formula; space group; case; method; remark; total spin moment m_s of the cell [μ_B]; largest single-site spin moment (m_max) [μ_B]
YSc₄In₂N₇; C2/m; Pb_Sc defect (site 2 of 2), substitution level 1/8; DFT (PBEsol); doubtful: the moment doesn't fit the electron count, so bands are partly filled on this k-mesh; 0.875; 0.155
Ba₄GaTaO₈; Cmmm; Rb_Ba defect (site 1 of 2), with 25% rubidium; DFT (LDA); -; 1; 0.281